Within LDA, W-doped rutile TiO₂ (2 W on Ti sites and 1 Ti vacancy per 8 formula units) (lowest arrangement found, stress-free, space group C2/m, the ideal rutile cell's axes a ≤ b, single domain at 0 K and fixed strain) (remark: the same calculation in r2SCAN+rVV10 missed its lab check; undoped rutile TiO2 comes out much too soft) is found to have a mean zero-frequency dielectric permittivity ε(0) of 76.6, a total (electronic + ionic) dielectric constant along a of 93.0, a b-axis static dielectric constant of 93.0 and a c-axis static dielectric constant of 43.9. Within RPBE + Boltzmann transport, MgCu₄In (F4̄3m, no. 216) (remark: the same calculation in r2SCAN missed its lab check) is found to have a phonon-limited electron mean free path at 295 K, calculated as ρλ divided by the phonon-limited resistivity of 8.79 nm and an electronic mean free path at 295 K, weighted by contribution to the current of 9.79 nm. Within HSE06, Al on W's site in a stack of monoclinic HfO2(010) between W(110) electrodes (interface 1, electrode-side interfacial plane, coordination 2 O + 8 W, 9.4×10^13 cm^-2) (remark: one site in one model; includes another atom's leaving its site) is found to have a Bader charge on Al of 1.55 e. An In atom (bonded to 5 O and 1 H; to 6 O without the defect; 2.14 Å from the defect) at an O vacancy holding one H (charge -1; as H on metal; the missing O was bonded to 1 In, 1 Ga and 1 Zn; nearest metals Zn at 1.9 Å, In at 2.2 Å, Ga at 2.4 Å, Ga at 3.0 Å and Ga at 3.4 Å) in In-Ga-Zn oxide (amorphous, 2:1:1 metal atomic ratio) was studied in LAK on r2SCAN geometries (remark: such values missed their lab check, which had only other elements; a learned potential made the glass; metals trap two of the electrons, and in HSE06 such forms are almost never as stable as charge +1; includes a lasting rearrangement of the glass), where its C_Q (e²qQ/h) of ¹¹⁵In equals -249 MHz.